Simulation summary

Calculations on polar orthorhombic (Pca21) Hf0.5Zr0.5O2 ((111) film, +3% biaxial strain, Hf16Zr16O64 SQS cell, single domain, axis 1 = long axis, axis 3 ∥ P (fluorite reference)) with r2SCAN meta-GGA (remark: not checked against measurements) yield a second-order elastic constant C44 of 77 GPa, a second-order elastic constant C55 of 30 GPa and a second-order elastic constant C66 of 89 GPa. With DFT (PBEsol), we obtain for Pca2₁ ZrO2 with Ca on 6.25% and W on 6.25% of the cation sites (no applied stress, random alloy modelled by one Zr28Ca2W2O64 SQS, single-domain, axis convention: 1 the longest axis, 3 parallel to P on the fluorite-referenced branch) (remark: not checked against measurements) a second-order elastic constant C44 of 76 GPa, a second-order elastic constant C55 of 76 GPa and a second-order elastic constant C66 of 110 GPa. With r2SCAN+rVV10, we obtain for polar orthorhombic (space group No. 29) ZrO2 co-substituted with La (6.25% of cation sites) and Y (6.25% of cation sites) plus compensating O-site vacancies (3.12% of O sites) (no applied stress, random alloy modelled by one Zr28La2Y2O62 SQS, single-domain, axis convention: 1 the longest axis, 3 parallel to P on the fluorite-referenced branch) (remark: not checked against measurements; the polar phase is strongly distorted) a second-order elastic constant C44 of 53 GPa, a second-order elastic constant C55 of 53 GPa and a second-order elastic constant C66 of 73 GPa. With HSE06 hybrid DFT, we obtain for polar orthorhombic (Pca21) ZrO2 with La on 6.25% of the cation sites and W on 3.12% of the cation sites (stress-free, one quasi-random Zr29La2WO64 cell, single domain, axis 1 the long one and 3 along the polarization as counted from fluorite) (remark: not checked against measurements) a second-order elastic constant C44 of 80 GPa, a second-order elastic constant C55 of 61 GPa and a second-order elastic constant C66 of 95 GPa. With r2SCAN+rVV10, we obtain for cerium-doped ZrO2 in the polar Pca2_1 phase, Ce on 12.5% of cation sites ((111) film, +2% biaxial strain, Zr28Ce4O64 SQS cell, single domain, axis 1 = long axis, axis 3 ∥ P (fluorite reference)) (remark: not checked against measurements) a second-order elastic constant C44 of 74 GPa, a second-order elastic constant C55 of 58 GPa and a second-order elastic constant C66 of 90 GPa. With r2SCAN meta-GGA, we obtain for polar orthorhombic (Pca21) ZrO2 with uncompensated vacancies on 1.56% of the O sites ((001) film at 0% biaxial strain, Zr32O63 cell, single domain, axis 1 the long one and 3 along the polarization as counted from fluorite) (remark: not checked against measurements) a second-order elastic constant C44 of 86 GPa, a second-order elastic constant C55 of 84 GPa and a second-order elastic constant C66 of 122 GPa. Calculations on polar orthorhombic ZrO2 containing Si on 6.25% of the cation sites in a planar arrangement, adjacent cation planes normal to the b axis being filled in turn (zero external stress, Zr30Si2O64 periodic cell, one domain, index 1 for the long axis and 3 for the polar axis, pointing along P relative to fluorite) with DFT-LDA (remark: not checked against measurements) yield a second-order elastic constant C44 of 77 GPa, a second-order elastic constant C55 of 66 GPa and a second-order elastic constant C66 of 104 GPa. Calculations on polar orthorhombic (space group No. 29) Hf0.5Zr0.5O2 co-substituted with La (3.12% of cation sites) and Gd (3.12% of cation sites) plus compensating O-site vacancies (1.56% of O sites) (no applied stress, random alloy modelled by one Hf15Zr15LaGdO63 SQS, single-domain, axis convention: 1 the longest axis, 3 parallel to P on the fluorite-referenced branch) with r2SCAN meta-GGA (remark: not checked against measurements) yield a second-order elastic constant C44 of 86 GPa, a second-order elastic constant C55 of 79 GPa and a second-order elastic constant C66 of 113 GPa. With r2SCAN meta-GGA, we obtain for o-HfO2 (Pca2₁, polar) with 3.12% of O sites vacant and uncompensated (zero external stress, Hf32O62 periodic cell, one domain, index 1 for the long axis and 3 for the polar axis, pointing along P relative to fluorite) (remark: not checked against measurements) a second-order elastic constant C44 of 96 GPa, a second-order elastic constant C55 of 93 GPa and a second-order elastic constant C66 of 136 GPa. Calculations on polar orthorhombic (Pca21) ZrO2 with Ta on 12.5% of the cation sites and N on 6.25% of the anion sites (no applied stress, random alloy modelled by one Zr28Ta4O60N4 SQS, single-domain, axis convention: 1 the longest axis, 3 parallel to P on the fluorite-referenced branch) with DFT-LDA (remark: not checked against measurements) yield a second-order elastic constant C44 of 87 GPa, a second-order elastic constant C55 of 94 GPa and a second-order elastic constant C66 of 131 GPa. Calculations on HfO2:Al (Pca2₁, 12.5% cation-site substitution, 3.12% of O sites vacant for charge balance) ((001) film, 0% biaxial strain, Hf28Al4O62 SQS cell, single domain, axis 1 = long axis, axis 3 ∥ P (fluorite reference)) with r2SCAN meta-GGA (remark: not checked against measurements; a more distorted form of the stress-free polar phase is lower) yield a second-order elastic constant C44 of 84 GPa, a second-order elastic constant C55 of 35 GPa and a second-order elastic constant C66 of 90 GPa. With r2SCAN+rVV10, we obtain for polar orthorhombic (Pca21) HfO2 with In on 3.12% of the cation sites and Nb on 3.12% of the cation sites (stress-free, one quasi-random Hf30InNbO64 cell, single domain, axis 1 the long one and 3 along the polarization as counted from fluorite) (remark: not checked against measurements) a second-order elastic constant C44 of 97 GPa, a second-order elastic constant C55 of 97 GPa and a second-order elastic constant C66 of 139 GPa.